Pt1 Si1 Zn2 (P6_3/mmc), lattice fixed to that of PtZn2Al; r²SCAN; density of states within about 0.2 eV of the Fermi energy: 0.197 states/eV per atom
Al3 Nb2 (Fdd2); LDA; density of states within about 0.2 eV of the Fermi energy: 0.593 states/eV per atom
Ga1 Sb3 Zr2 (P-4m2); r²SCAN; density of states within about 0.2 eV of the Fermi energy: 0.334 states/eV per atom
NbZn (P4/mmm); OFR2; density of states within about 0.2 eV of the Fermi energy: 0.456 states/eV per atom; mean magnitude of the group velocity on the Fermi surface: 6.094 10⁵ m/s
N1 Ti2 (R-3m); PBEsol; density of states within about 0.2 eV of the Fermi energy: 0.790 states/eV per atom; mean magnitude of the group velocity on the Fermi surface: 3.084 10⁵ m/s; ħω_p (directional average): 4.404 eV; in-plane Drude plasma frequency: 4.255 eV; Drude plasma energy ħω_p along the c axis: 4.690 eV; direction-averaged ρλ: 9.012 10⁻¹⁶ Ω m²
Se4 Sr1 (Cmmm); TM; density of states within about 0.2 eV of the Fermi energy: 0.521 states/eV per atom
rhombohedral Bi, ε_biax = -0.8% in the (11-20) plane; r²SCAN; density of states within about 0.2 eV of the Fermi energy: 0.070 states/eV per atom; energy difference ΔE with respect to the unstrained lattice: 0.703 meV atom⁻¹; direction-averaged in-plane stress σip (positive for tension): -0.411 GPa
Al4 Cu5 Hf1 (P4/mmm); HSE06; density of states within about 0.2 eV of the Fermi energy: 0.296 states/eV per atom
Al1 Ru2 Si2 (P-3m1), lattice fixed to that of Co2AlSi2; r²SCAN; density of states within about 0.2 eV of the Fermi energy: 0.438 states/eV per atom
Pd2 Ta5 (I4/mmm), ε_biax = +1.6% in the (001) plane; LDA; density of states within about 0.2 eV of the Fermi energy: 0.865 states/eV per atom
Si1 Ti1 V1 (P4/nmm), -1% [100] uniaxial strain; AM05; density of states within about 0.2 eV of the Fermi energy: 0.516 states/eV per atom; energy difference ΔE with respect to the unstrained lattice: -0.169 meV atom⁻¹; uniaxial stress (tension positive): 0.404 GPa
Ir1 K1 S2 (R-3m); PBEsol; density of states within about 0.2 eV of the Fermi energy: 0.231 states/eV per atom; mean magnitude of the group velocity on the Fermi surface: 2.292 10⁵ m/s
Ge2 Ti1 (P6_222); WC; density of states within about 0.2 eV of the Fermi energy: 0.471 states/eV per atom
Si1 Ti5 (Cmmm); PBEsol (remark: doubtful: it relaxed to a cell whose proportions differ from the given one's by over 8%); density of states within about 0.2 eV of the Fermi energy: 1.351 states/eV per atom
Al1 Rh2 Ta1 (Fm-3m); PBEsol; density of states within about 0.2 eV of the Fermi energy: 1.060 states/eV per atom; mean magnitude of the group velocity on the Fermi surface: 2.516 10⁵ m/s
Cr1 Mn2 Ni1 (Fm-3m), ε_biax = +2.4% in the (001) plane; r²SCAN; density of states within about 0.2 eV of the Fermi energy: 0.452 states/eV per atom; mean magnitude of the group velocity on the Fermi surface: 2.047 10⁵ m/s; spin polarization near the Fermi level: 77.13 %; max. atomic spin moment ms: 3.907 Bohr magnetons; energy difference ΔE with respect to the unstrained lattice: 0.001 meV atom⁻¹; direction-averaged in-plane stress σip (positive for tension): 0.029 GPa
Li2 Ti1 (P6/mmm); r²SCAN; density of states within about 0.2 eV of the Fermi energy: 0.820 states/eV per atom; mean magnitude of the group velocity on the Fermi surface: 3.407 10⁵ m/s; ħω_p (directional average): 4.298 eV; in-plane Drude plasma frequency: 3.200 eV; Drude plasma energy ħω_p along the c axis: 5.910 eV; direction-averaged ρλ: 10.80 10⁻¹⁶ Ω m²
C4 Cr1 Nb3 (Pm-3m), ε_biax = -1% in the (001) plane; MS1; density of states within about 0.2 eV of the Fermi energy: 0.286 states/eV per atom; spin polarization near the Fermi level: -3.94 %; max. atomic spin moment ms: 2.327 Bohr magnetons; energy difference ΔE with respect to the unstrained lattice: 5.024 meV atom⁻¹; direction-averaged in-plane stress σip (positive for tension): -7.897 GPa
Au1 Ba1 (P6_3/mmc); HSE06; density of states within about 0.2 eV of the Fermi energy: 0.495 states/eV per atom; mean magnitude of the group velocity on the Fermi surface: 4.942 10⁵ m/s; Hill shear modulus: 14.13 GPa; Hill-averaged Young's modulus: 37.03 GPa; C11: 48.78 GPa; C12: 26.20 GPa
Ni1 Pd7 (Fm-3m); PBEsol; density of states within about 0.2 eV of the Fermi energy: 1.791 states/eV per atom; spin polarization near the Fermi level: -37.45 %; Hill shear modulus: 65.48 GPa; Hill-averaged Young's modulus: 177.4 GPa; C11: 255.2 GPa; C12: 177.1 GPa
Mo1 N4 Nb2 Ti1 (Pmm2); r²SCAN; density of states within about 0.2 eV of the Fermi energy: 0.177 states/eV per atom
ZrIr2Zn (P4/mmm); PBEsol; density of states within about 0.2 eV of the Fermi energy: 0.224 states/eV per atom; mean magnitude of the group velocity on the Fermi surface: 5.766 10⁵ m/s
In1 O1 Sn3 (Pm-3m), ε_biax = +2% in the (001) plane, all other strains zero; HSE06; density of states within about 0.2 eV of the Fermi energy: 0.361 states/eV per atom; energy difference ΔE with respect to the unstrained lattice: 7.540 meV atom⁻¹; direction-averaged in-plane stress σip (positive for tension): 2.571 GPa
VPt (P4/mmm); OFR2; density of states within about 0.2 eV of the Fermi energy: 0.662 states/eV per atom; mean magnitude of the group velocity on the Fermi surface: 4.668 10⁵ m/s